Relaxed structures from a DFT study of an interstitial O2 molecule in amorphous InGaZnO4 of low density (4.75 g/cm³)

They can include metastable forms and reference structures, such as a clean host or a free molecule. Learned potentials proposed many of the starting structures, and made any amorphous part.

A periodic cell (24 Ga, 24 In, 96 O and 24 Zn atoms), relaxed in HSE06:
168
Lattice="13.9776 0 0 0 13.9776 0 0 0 13.9776" pbc="T T T"
O 13.162 0.262 0.147
O 2.027 1.511 0.054
In 5.932 4.036 0.148
O 5.038 5.988 0.074
O 12.861 3.007 0.229
O 13.391 10.607 0.249
O 10.564 12.685 0.164
In 0.513 4.351 0.348
Zn 3.629 0.228 0.359
O 10.206 9.728 0.702
O 2.328 5.508 0.829
Ga 10.717 7.931 0.822
O 10.942 5.267 0.912
O 8.957 7.367 1.022
O 7.568 11.412 1.052
Ga 9.128 5.521 1.198
In 11.598 11.152 1.154
In 0.809 12.045 1.329
Zn 11.248 3.389 1.442
In 8.36 9.396 1.534
In 5.272 7.335 1.561
O 6.315 9.093 1.567
O 0.374 7.677 1.723
O 3.386 8.288 1.655
O 2.221 13.482 1.823
O 4.702 0.553 1.944
Ga 12.932 0.802 1.945
Ga 2.064 6.979 1.868
O 4.273 11.314 1.945
Zn 1.996 1.525 2.049
Ga 6.053 10.921 1.996
O 6.028 3.321 2.135
O 13.876 4.71 2.339
O 1.39 10.388 2.412
O 13.04 12.908 2.354
O 3.153 3.039 2.528
O 11.538 7.776 2.462
Ga 3.148 9.939 2.499
O 11.708 1.976 2.774
Ga 4.808 2.143 2.83
O 0.307 1.596 2.861
O 8.895 4.866 2.916
Zn 3.768 13.106 2.917
In 13.006 6.453 3.046
O 5.861 6.145 3.116
O 12.021 10.56 3.138
Zn 7.066 4.481 3.246
Zn 13.938 9.638 3.543
O 8.978 9.747 3.491
Ga 2.635 4.445 3.586
O 2.471 6.356 3.569
O 6.373 11.017 3.837
In 13.477 3.231 3.86
Ga 12.606 12.17 4.028
In 10.835 8.91 4.101
O 3.575 9.622 4.266
O 12.15 4.955 4.488
O 13.462 7.948 4.513
O 4.822 1.769 4.629
Zn 11.132 1.434 4.675
O 1.306 3.826 4.7
In 9.993 4.959 4.719
Ga 5.269 5.856 4.819
Ga 7.901 10.486 4.778
O 13.946 11.238 4.847
O 3.776 12.846 4.782
O 11.469 13.346 4.823
O 9.949 7.14 4.863
Zn 3.101 7.82 4.897
O 9.811 2.85 5.06
O 3.879 4.588 5.054
In 4.725 11.078 5.124
O 6.62 4.599 5.277
O 8.503 12.073 5.541
O 4.729 7.271 5.738
Zn 4.396 0.306 5.836
Zn 5.224 3.174 5.777
O 10.786 10.067 5.837
O 12.586 2.478 5.891
Zn 10.446 12.071 5.92
O 7.403 9.232 6.037
Zn 2.216 4.567 6.211
O 7.193 0.932 6.267
Zn 8.896 1.93 6.428
Zn 12.668 4.437 6.367
In 0.094 7.49 6.449
In 8.712 7.667 6.42
O 1.995 8.312 6.433
Zn 0.538 10.655 6.481
Ga 7.332 13.062 6.533
O 5.772 12.042 6.651
O 9.247 5.354 6.752
O 0.447 5.49 6.87
Zn 5.841 8.273 6.949
O 10.216 0.688 7.235
In 7.265 4.791 7.346
O 13.426 9.208 7.408
O 7.073 6.841 7.497
O 4.55 0.906 7.645
O 5.585 3.476 7.699
O 4.542 9.575 7.698
O 2.007 10.956 7.667
In 12.06 1.58 7.763
In 11.315 9.724 7.817
O 11.996 5.343 7.922
O 10.203 7.881 7.932
Ga 2.742 9.197 7.872
O 10.691 11.905 7.894
O 2.548 4.312 8.062
O 8.175 2.962 8.24
Ga 10.322 6.03 8.152
In 6.585 1.426 8.259
Zn 4.984 11.396 8.259
O 7.776 13.343 8.315
Ga 9.593 13.341 8.42
Ga 0.817 4.572 8.538
O 13.86 2.932 8.717
Zn 3.933 3.16 8.666
O 2.095 13.896 8.824
O 13.039 0.102 8.863
O 11.083 2.702 9.214
Ga 2.152 12.104 9.155
Zn 0.147 9.749 9.338
Ga 3.945 0.363 9.353
O 1.844 8.7 9.398
O 3.992 12.363 9.514
In 0.719 1.202 9.599
Ga 9.397 3.341 9.623
O 12.287 10.363 9.55
O 9.875 5.133 9.688
In 12.17 4.372 9.838
In 12.04 12.437 9.774
O 3.178 2.042 10.024
O 0.07 5.397 9.97
O 5.73 0.85 10.058
O 10.199 13.414 10.118
O 0.869 11.416 10.233
O 8.878 2.581 11.224
Zn 2.09 8.131 11.186
Zn 9.491 0.649 11.43
O 0.98 1.234 11.6
Zn 0.973 5.522 11.63
O 12.558 12.375 11.824
O 11.776 4.227 11.858
O 2.687 6.528 11.912
In 6.249 0.798 12.075
O 11.345 1.031 12.099
In 2.925 2.328 12.162
O 0.772 9.116 12.231
In 0.227 11.15 12.227
O 8.036 13.771 12.491
O 4.275 0.62 12.601
O 1.709 4.022 12.621
Ga 11.652 2.673 12.836
O 4.305 3.801 12.84
Ga 8.574 3.115 13.035
Ga 11.792 13.518 13.03
Ga 0.817 0.396 13.186
O 6.892 2.413 13.182
Ga 3.359 5.367 13.218
Zn 11.881 5.692 13.152
O 13.843 6.055 13.199
O 1.297 12.578 13.306
O 11.751 7.668 13.359
In 13.736 8.159 13.749
O 10.107 2.686 13.91
O 8.016 4.684 13.947
Zn 8.559 12.629 13.912

A periodic cell (24 Ga, 24 In, 98 O and 24 Zn atoms, charge -1, net moment 1 μB), relaxed in r2SCAN:
170
Lattice="13.9776 0 0 0 13.9776 0 0 0 13.9776" pbc="T T T"
O 13.169 0.264 0.134
O 2.027 1.542 0.078
O 5.054 5.979 0.143
O 12.886 2.983 0.246
In 5.943 4.022 0.201
O 13.407 10.556 0.218
O 10.556 12.708 0.151
In 0.548 4.325 0.34
Zn 3.643 0.227 0.403
O 10.176 9.758 0.647
O 2.347 5.483 0.845
Ga 10.702 7.966 0.773
O 10.977 5.275 0.937
O 8.953 7.376 1.012
In 11.605 11.159 1.112
O 7.564 11.443 1.114
Ga 9.15 5.532 1.215
In 0.83 12.055 1.332
Zn 11.277 3.404 1.465
In 5.272 7.335 1.647
O 3.377 8.284 1.584
In 8.356 9.416 1.562
O 0.382 7.692 1.744
O 6.31 9.11 1.655
O 2.248 13.497 1.841
Ga 12.942 0.824 1.923
Ga 2.072 6.973 1.867
O 4.262 11.328 1.906
O 4.742 0.496 1.98
Zn 2.027 1.531 2.077
Ga 6.04 10.947 2.079
O 6.065 3.288 2.187
O 13.868 4.706 2.318
O 13.032 12.913 2.318
O 11.524 7.811 2.411
O 1.398 10.374 2.38
O 3.217 3.015 2.529
Ga 3.168 9.928 2.469
O 11.718 1.984 2.777
O 0.325 1.589 2.86
Ga 4.852 2.083 2.879
O 8.908 4.868 2.924
In 12.968 6.453 2.996
Zn 3.776 13.065 2.975
O 12.014 10.562 3.096
O 5.887 6.159 3.213
Zn 7.076 4.486 3.281
Zn 13.951 9.611 3.485
O 8.996 9.793 3.512
Ga 2.725 4.442 3.58
O 2.529 6.348 3.56
In 13.509 3.241 3.864
O 6.316 11.061 3.923
Ga 12.587 12.17 3.988
In 10.874 8.925 4.103
O 3.628 9.542 4.191
O 12.187 4.978 4.492
O 13.364 7.979 4.486
Zn 11.162 1.424 4.687
O 4.832 1.668 4.67
O 1.366 3.82 4.668
In 10.027 4.965 4.72
O 9.971 7.152 4.843
Ga 7.889 10.535 4.784
O 13.95 11.241 4.768
O 3.685 12.757 4.82
O 11.481 13.368 4.806
Ga 5.331 5.865 4.948
Zn 3.156 7.794 4.896
O 9.867 2.85 5.051
O 3.945 4.559 5.072
O 6.67 4.543 5.285
In 4.651 10.991 5.301
O 8.529 12.123 5.544
Zn 5.298 3.085 5.78
O 10.83 10.112 5.832
Zn 4.457 0.15 5.902
O 12.637 2.503 5.885
O 4.73 7.266 5.874
Zn 10.468 12.094 5.92
O 7.411 9.279 6.04
Zn 2.268 4.538 6.194
O 7.25 1.043 6.261
O 1.936 8.344 6.331
Zn 12.703 4.447 6.373
In 0.057 7.462 6.407
In 8.709 7.689 6.39
Zn 0.385 10.632 6.427
Zn 8.96 1.985 6.454
Ga 7.365 13.161 6.501
O 5.715 12.343 6.644
O 9.33 5.31 6.752
O 0.505 5.473 6.84
Zn 5.868 8.361 7.072
O 10.281 0.718 7.218
O 4.398 9.872 7.205
In 7.334 4.752 7.346
O 7.092 6.782 7.367
O 13.396 9.171 7.403
O 1.808 10.988 7.634
O 4.538 1.008 7.652
O 5.643 3.46 7.7
Ga 2.701 9.311 7.707
In 12.121 1.614 7.775
In 11.315 9.738 7.833
O 12.066 5.4 7.912
O 10.216 7.891 7.908
O 10.732 11.938 7.892
O 2.593 4.272 8.044
Ga 10.366 6.048 8.136
In 6.625 1.447 8.284
O 8.25 2.96 8.274
Zn 5.26 11.412 8.329
O 7.821 13.427 8.302
Ga 9.638 13.383 8.415
Ga 0.874 4.598 8.53
Zn 3.946 3.034 8.561
O 13.882 2.978 8.726
O 2.101 13.925 8.724
O 13.098 0.138 8.876
O 6.482 8.972 8.984
Ga 2.155 12.136 9.077
O 11.138 2.716 9.249
Ga 3.952 0.337 9.327
O 1.951 8.779 9.324
Zn 0.217 9.81 9.283
O 6.453 10.244 9.352
O 3.989 12.376 9.421
O 12.346 10.386 9.544
In 0.803 1.251 9.596
Ga 9.458 3.362 9.655
O 9.956 5.157 9.697
In 12.23 4.407 9.843
In 12.102 12.469 9.764
O 3.146 2.018 10.015
O 0.135 5.455 9.959
O 5.729 0.847 10.072
O 10.241 13.45 10.117
O 0.885 11.484 10.217
Zn 2.134 8.141 11.101
O 8.903 2.597 11.248
Zn 9.506 0.658 11.432
O 0.987 1.253 11.617
Zn 1.002 5.58 11.638
O 12.567 12.376 11.832
O 11.827 4.248 11.878
O 2.712 6.577 11.94
In 6.26 0.791 12.093
O 11.365 1.052 12.078
In 2.943 2.335 12.166
O 0.797 9.107 12.162
In 0.256 11.152 12.199
O 8.068 13.778 12.507
O 4.278 0.627 12.642
O 1.732 4.048 12.588
Ga 11.68 2.681 12.84
O 4.332 3.811 12.853
Ga 11.793 13.535 13.016
Ga 8.594 3.109 13.066
Ga 0.834 0.408 13.197
O 6.912 2.398 13.223
Ga 3.39 5.387 13.232
Zn 11.922 5.705 13.176
O 13.878 6.076 13.219
O 11.764 7.675 13.333
O 1.315 12.586 13.31
In 13.759 8.204 13.743
O 10.141 2.692 13.928
Zn 8.546 12.626 13.936
O 8.036 4.679 13.975

A periodic cell (24 Ga, 24 In, 98 O and 24 Zn atoms, charge -1, net moment 1 μB), relaxed in HSE06:
170
Lattice="13.9776 0 0 0 13.9776 0 0 0 13.9776" pbc="T T T"
O 13.177 0.283 0.136
O 2.057 1.517 0.067
O 5.053 5.978 0.135
O 10.573 12.688 0.15
O 12.88 3.018 0.21
In 5.943 4.022 0.18
O 13.407 10.582 0.222
In 0.53 4.36 0.327
Zn 3.662 0.214 0.395
O 10.182 9.737 0.667
O 2.335 5.498 0.822
Ga 10.713 7.946 0.797
O 10.955 5.288 0.908
O 8.958 7.376 1.018
In 11.605 11.136 1.101
O 7.558 11.426 1.112
Ga 9.138 5.531 1.203
In 0.832 12.056 1.339
Zn 11.285 3.413 1.436
In 8.354 9.409 1.546
In 5.274 7.332 1.626
O 3.387 8.283 1.604
O 6.317 9.094 1.636
O 0.389 7.67 1.708
O 2.247 13.488 1.846
Ga 12.958 0.825 1.931
Ga 2.081 6.972 1.865
O 4.268 11.314 1.907
O 4.737 0.503 1.983
Zn 2.038 1.527 2.07
Ga 6.04 10.924 2.078
O 6.063 3.291 2.162
O 13.838 4.72 2.304
O 13.06 12.929 2.329
O 11.531 7.807 2.441
O 1.394 10.379 2.382
O 3.221 3.018 2.548
Ga 3.161 9.93 2.475
O 0.332 1.623 2.843
O 11.733 1.992 2.763
Ga 4.859 2.091 2.872
O 8.904 4.88 2.919
In 12.992 6.47 3.013
Zn 3.778 13.06 2.971
O 12.002 10.576 3.09
O 5.871 6.157 3.191
Zn 7.072 4.488 3.269
O 2.545 6.345 3.549
Zn 13.946 9.637 3.511
O 8.968 9.783 3.502
Ga 2.729 4.444 3.591
In 13.512 3.259 3.851
O 6.299 11.026 3.925
Ga 12.579 12.181 3.979
In 10.83 8.936 4.092
O 3.599 9.573 4.206
O 12.176 4.979 4.486
O 13.448 7.959 4.484
Zn 11.16 1.442 4.666
O 4.851 1.689 4.664
O 1.352 3.849 4.664
In 10.02 4.97 4.712
O 9.958 7.159 4.849
Ga 7.871 10.521 4.787
O 13.928 11.255 4.784
O 3.705 12.765 4.823
O 11.464 13.363 4.794
Ga 5.33 5.87 4.925
Zn 3.176 7.812 4.906
O 9.855 2.859 5.047
O 3.938 4.574 5.082
O 6.663 4.56 5.282
In 4.644 11 5.312
O 8.513 12.11 5.534
Zn 5.286 3.109 5.785
O 10.85 10.102 5.822
Zn 4.457 0.176 5.894
O 12.629 2.499 5.885
O 4.763 7.276 5.852
Zn 10.453 12.085 5.912
O 7.431 9.268 6.054
Zn 2.255 4.554 6.199
O 7.251 1.023 6.271
Zn 12.694 4.45 6.365
In 0.094 7.474 6.412
In 8.713 7.681 6.403
O 1.976 8.306 6.374
Zn 0.381 10.672 6.448
Zn 8.962 1.973 6.452
Ga 7.363 13.144 6.509
O 9.326 5.317 6.741
O 5.725 12.315 6.655
O 0.487 5.482 6.854
Zn 5.881 8.354 7.089
O 10.282 0.714 7.234
O 4.4 9.876 7.212
In 7.331 4.758 7.341
O 7.114 6.779 7.396
O 13.408 9.171 7.392
O 4.543 1.008 7.656
O 5.646 3.47 7.705
Ga 2.712 9.313 7.728
O 1.804 10.988 7.664
In 12.115 1.61 7.772
In 11.323 9.734 7.819
O 12.048 5.381 7.918
O 10.223 7.893 7.906
O 10.715 11.923 7.884
O 2.576 4.266 8.046
Ga 10.359 6.047 8.133
In 6.621 1.45 8.273
O 8.238 2.969 8.266
O 7.826 13.417 8.299
Zn 5.262 11.409 8.351
Ga 9.637 13.37 8.414
Ga 0.857 4.572 8.525
Zn 3.953 3.07 8.597
O 13.886 2.944 8.718
O 2.095 13.932 8.758
O 13.071 0.126 8.879
O 6.428 8.955 9.047
Ga 2.165 12.143 9.104
O 11.133 2.728 9.227
Ga 3.961 0.353 9.334
O 1.97 8.783 9.341
Zn 0.234 9.819 9.284
O 6.382 10.201 9.43
O 3.992 12.396 9.431
O 12.354 10.401 9.513
In 0.767 1.224 9.606
Ga 9.45 3.363 9.644
O 9.934 5.157 9.686
In 12.211 4.408 9.835
In 12.079 12.46 9.775
O 3.188 2.022 10.038
O 0.121 5.412 9.957
O 5.756 0.849 10.062
O 10.233 13.431 10.118
O 0.916 11.467 10.248
Zn 2.166 8.165 11.127
O 8.912 2.595 11.237
Zn 9.503 0.646 11.436
O 0.999 1.241 11.611
Zn 1.017 5.551 11.623
O 12.579 12.376 11.831
O 11.797 4.245 11.854
O 2.718 6.562 11.92
In 6.266 0.793 12.079
O 11.356 1.04 12.098
In 2.954 2.331 12.171
O 0.815 9.117 12.194
In 0.266 11.156 12.215
O 8.056 13.775 12.511
O 4.302 0.628 12.638
O 1.732 4.032 12.602
Ga 11.664 2.686 12.825
O 4.329 3.813 12.851
Ga 8.588 3.12 13.045
Ga 11.81 13.528 13.026
Zn 11.902 5.71 13.148
Ga 0.844 0.407 13.197
O 6.909 2.412 13.188
Ga 3.39 5.386 13.223
O 13.863 6.071 13.18
O 1.31 12.585 13.323
O 11.773 7.685 13.352
In 13.768 8.179 13.726
O 10.129 2.703 13.913
Zn 8.548 12.619 13.936
O 8.026 4.683 13.961

A periodic cell (24 Ga, 24 In, 98 O and 24 Zn atoms, charge -2), relaxed in r2SCAN:
170
Lattice="13.9776 0 0 0 13.9776 0 0 0 13.9776" pbc="T T T"
O 1.946 1.605 0.088
O 13.089 0.302 0.161
O 12.829 3.053 0.172
In 5.869 4.006 0.23
O 5.03 5.974 0.155
O 10.5 12.718 0.198
In 0.539 4.327 0.344
O 13.366 10.651 0.293
Zn 3.568 0.296 0.393
O 10.215 9.717 0.676
O 10.915 5.281 0.845
O 2.341 5.478 0.835
Ga 10.742 7.908 0.801
O 8.965 7.362 1.002
O 7.537 11.4 1.06
Ga 9.1 5.511 1.177
In 11.562 11.179 1.183
In 0.782 12.069 1.332
Zn 11.257 3.43 1.428
In 8.357 9.386 1.51
O 3.367 8.262 1.58
O 6.308 9.065 1.613
In 5.256 7.298 1.68
O 0.394 7.669 1.766
O 2.199 13.515 1.828
Ga 2.075 6.947 1.868
O 4.248 11.304 1.874
O 4.685 0.52 1.971
Ga 12.876 0.823 1.961
Ga 6.023 10.896 2.028
Zn 1.949 1.542 2.091
O 6.003 3.286 2.231
O 13.839 4.691 2.346
O 11.582 7.784 2.432
Ga 3.139 9.911 2.437
O 1.386 10.419 2.44
O 12.995 12.93 2.361
O 3.145 3.009 2.561
O 11.655 2.011 2.761
O 0.259 1.593 2.895
Ga 4.783 2.086 2.917
O 8.877 4.835 2.888
Zn 3.744 13.051 2.922
In 13.051 6.479 3.11
O 5.872 6.115 3.243
O 12.024 10.585 3.166
Zn 7.067 4.439 3.339
O 9.008 9.804 3.444
Ga 2.658 4.415 3.641
O 2.479 6.32 3.578
Zn 0 9.692 3.617
In 13.422 3.239 3.912
O 6.329 11.007 3.864
Ga 12.59 12.202 4.047
In 10.863 8.925 4.076
O 3.67 9.478 4.129
O 12.177 4.995 4.553
O 13.441 8.04 4.562
Zn 11.103 1.434 4.705
O 4.752 1.657 4.705
O 1.295 3.784 4.726
In 10.02 4.934 4.671
O 9.956 7.142 4.746
Ga 7.913 10.516 4.733
O 3.649 12.702 4.761
O 11.448 13.382 4.835
Zn 3.102 7.774 4.882
O 13.935 11.306 4.887
O 9.775 2.821 5.011
Ga 5.273 5.755 4.956
O 3.878 4.485 5.105
In 4.655 10.948 5.205
O 6.635 4.499 5.367
O 8.512 12.13 5.455
O 4.659 7.182 5.827
O 10.71 10.073 5.822
Zn 4.395 0.097 5.872
O 12.542 2.504 5.884
Zn 5.264 3.05 5.851
Zn 10.43 12.089 5.921
O 7.475 9.243 5.991
O 7.161 1.023 6.203
Zn 2.133 4.419 6.271
In 8.75 7.607 6.348
Zn 8.874 1.986 6.442
O 2.064 8.515 6.366
Ga 7.349 13.169 6.404
Zn 12.684 4.453 6.484
In 0.156 7.703 6.541
O 5.719 12.308 6.503
O 9.289 5.328 6.637
Zn 0.553 10.867 6.569
O 0.373 5.609 6.813
Zn 5.893 8.3 6.778
O 10.187 0.661 7.193
O 4.645 9.837 7.172
O 7.064 6.841 7.377
O 13.378 9.435 7.449
In 7.364 4.772 7.513
O 2.09 11.09 7.606
O 4.458 0.791 7.679
In 12.032 1.494 7.797
O 5.543 3.445 7.779
Ga 2.887 9.367 7.804
In 11.207 9.71 7.808
O 10.229 7.778 7.89
O 10.582 11.882 7.885
O 2.601 4.564 8.077
O 11.923 5.186 8.134
Zn 5.072 11.575 8.134
O 8.138 2.785 8.206
Ga 10.254 5.913 8.176
O 7.712 13.348 8.235
In 6.486 1.377 8.253
Ga 9.526 13.351 8.404
Ga 1.108 5.513 8.574
O 13.677 2.552 8.705
Zn 3.849 3.235 8.713
O 1.221 7.409 8.662
O 12.948 13.838 8.823
O 10.944 2.672 9.249
O 9.031 5.12 9.322
O 2.115 13.583 9.287
Ga 3.897 0.271 9.43
Ga 2.329 11.673 9.407
Zn 13.807 9.636 9.469
In 0.629 0.939 9.634
Ga 9.278 3.314 9.629
O 2.929 9.573 9.634
O 4.168 12.261 9.574
O 11.967 10.245 9.676
In 12.506 3.962 9.815
In 11.908 12.331 9.816
O 0.593 7.884 9.919
O 3.136 2.035 9.995
O 5.684 0.814 10.1
O 0.255 5.059 10.071
O 10.085 13.397 10.126
O 0.697 11.248 10.222
Zn 2.245 8.403 11.069
O 8.768 2.57 11.256
Zn 9.423 0.656 11.426
O 0.842 1.338 11.633
Zn 1.027 5.733 11.656
O 11.693 4.227 11.754
O 2.714 6.695 11.944
O 12.478 12.364 11.866
In 6.188 0.805 12.11
O 11.288 1.043 12.071
In 2.859 2.387 12.118
In 0.187 11.155 12.263
O 0.919 9.191 12.385
O 7.994 13.767 12.515
O 4.187 0.663 12.626
O 1.744 4.124 12.597
Ga 11.594 2.7 12.801
O 4.318 3.833 12.807
Ga 11.726 13.544 13.044
Ga 8.512 3.089 13.077
Zn 11.902 5.683 13.086
Ga 0.752 0.468 13.208
Ga 3.362 5.421 13.185
O 13.841 6.054 13.219
O 6.849 2.353 13.31
O 11.777 7.671 13.328
O 1.248 12.649 13.299
In 13.783 8.154 13.764
O 10.078 2.692 13.915
Zn 8.507 12.634 13.935
O 7.96 4.673 13.957

A periodic cell (24 Ga, 24 In, 98 O and 24 Zn atoms, charge -2), relaxed in HSE06:
170
Lattice="13.9776 0 0 0 13.9776 0 0 0 13.9776" pbc="T T T"
O 1.978 1.573 0.079
O 5.028 5.971 0.147
O 13.107 0.304 0.166
O 12.82 3.066 0.152
In 5.872 4.007 0.209
O 10.512 12.704 0.201
In 0.52 4.343 0.343
O 13.36 10.73 0.3
Zn 3.587 0.272 0.387
O 10.222 9.702 0.694
O 10.898 5.287 0.825
O 2.324 5.488 0.818
Ga 10.754 7.896 0.818
O 8.973 7.364 1.001
O 7.532 11.383 1.058
Ga 9.092 5.514 1.17
In 11.557 11.167 1.183
In 0.777 12.079 1.341
Zn 11.257 3.431 1.409
In 8.357 9.379 1.495
O 3.373 8.259 1.604
O 6.316 9.05 1.595
In 5.257 7.297 1.656
O 0.393 7.639 1.724
O 2.195 13.508 1.837
Ga 2.079 6.943 1.87
O 4.253 11.29 1.87
O 4.682 0.523 1.976
Ga 12.894 0.833 1.966
Ga 6.022 10.874 2.025
Zn 1.966 1.539 2.085
O 6.009 3.284 2.202
O 13.81 4.707 2.339
Ga 3.128 9.916 2.439
O 1.378 10.421 2.431
O 13.02 12.959 2.386
O 11.579 7.782 2.46
O 3.154 3.013 2.579
O 11.667 2.016 2.755
O 0.268 1.641 2.871
Ga 4.795 2.091 2.909
O 8.879 4.851 2.888
Zn 3.745 13.045 2.919
In 13.063 6.495 3.12
O 5.854 6.108 3.21
O 12.005 10.604 3.166
Zn 7.064 4.44 3.321
O 8.98 9.794 3.434
O 2.49 6.317 3.571
Zn 13.972 9.72 3.636
Ga 2.665 4.416 3.652
In 13.427 3.258 3.909
O 6.309 10.978 3.864
Ga 12.583 12.218 4.047
In 10.82 8.935 4.067
O 3.632 9.519 4.145
O 12.164 4.999 4.549
O 13.518 8.026 4.555
Zn 11.107 1.453 4.689
O 4.776 1.682 4.7
O 1.288 3.809 4.725
In 10.01 4.945 4.674
Ga 7.894 10.505 4.731
O 9.944 7.153 4.765
O 3.66 12.717 4.764
O 11.433 13.378 4.838
Ga 5.277 5.766 4.93
Zn 3.118 7.795 4.887
O 13.92 11.324 4.899
O 9.773 2.836 5.019
O 3.875 4.508 5.116
In 4.646 10.966 5.211
O 6.633 4.521 5.357
O 8.492 12.118 5.447
O 4.699 7.207 5.786
O 10.729 10.063 5.817
Zn 4.4 0.125 5.864
O 12.545 2.503 5.885
Zn 5.263 3.079 5.854
Zn 10.411 12.08 5.918
O 7.491 9.235 5.998
O 7.167 1.01 6.216
Zn 2.129 4.447 6.274
Zn 8.878 1.976 6.446
In 8.749 7.605 6.368
O 2.095 8.485 6.405
Ga 7.344 13.158 6.41
Zn 12.674 4.466 6.476
In 0.183 7.717 6.542
O 5.715 12.305 6.507
O 9.284 5.336 6.64
Zn 0.533 10.89 6.587
O 0.367 5.63 6.821
Zn 5.902 8.304 6.795
O 10.184 0.651 7.214
O 4.649 9.849 7.175
O 7.074 6.841 7.402
O 13.376 9.43 7.444
In 7.36 4.78 7.513
O 2.074 11.082 7.628
O 4.47 0.804 7.679
In 12.021 1.481 7.797
O 5.553 3.468 7.784
Ga 2.901 9.374 7.821
In 11.207 9.705 7.801
O 10.225 7.782 7.899
O 10.555 11.859 7.884
O 2.591 4.58 8.085
O 11.909 5.179 8.133
In 6.486 1.384 8.246
O 8.128 2.798 8.202
Ga 10.248 5.916 8.182
Zn 5.09 11.573 8.152
O 7.709 13.332 8.232
Ga 9.516 13.332 8.408
Ga 1.1 5.528 8.575
O 13.651 2.501 8.733
Zn 3.862 3.286 8.746
O 1.194 7.412 8.687
O 12.911 13.804 8.828
O 10.934 2.676 9.226
O 9.032 5.121 9.326
O 2.113 13.612 9.271
Ga 3.903 0.298 9.426
Ga 2.33 11.701 9.408
Zn 13.81 9.649 9.471
Ga 9.274 3.315 9.621
O 2.958 9.552 9.642
O 4.156 12.282 9.569
In 0.573 0.881 9.653
O 11.965 10.248 9.659
In 12.496 3.949 9.798
In 11.869 12.314 9.836
O 0.59 7.888 9.915
O 3.212 2.055 10.029
O 5.716 0.8 10.088
O 0.242 5.037 10.052
O 10.065 13.373 10.131
O 0.731 11.237 10.252
Zn 2.247 8.395 11.074
O 8.784 2.57 11.249
Zn 9.421 0.644 11.438
O 0.864 1.299 11.626
Zn 1.039 5.668 11.642
O 11.685 4.206 11.729
O 2.706 6.667 11.935
O 12.492 12.362 11.862
In 6.194 0.802 12.095
O 11.282 1.024 12.096
In 2.876 2.373 12.127
In 0.201 11.159 12.283
O 0.911 9.191 12.406
O 7.981 13.764 12.524
O 4.215 0.656 12.626
O 1.739 4.086 12.621
Ga 11.583 2.694 12.792
O 4.314 3.833 12.812
Ga 8.508 3.101 13.057
Zn 11.874 5.671 13.061
Ga 11.749 13.53 13.058
Ga 0.773 0.452 13.209
Ga 3.36 5.414 13.187
O 13.821 6.019 13.178
O 6.846 2.37 13.268
O 11.788 7.666 13.345
O 1.267 12.64 13.309
In 13.802 8.084 13.725
O 10.069 2.704 13.901
O 7.954 4.678 13.948
Zn 8.509 12.63 13.94
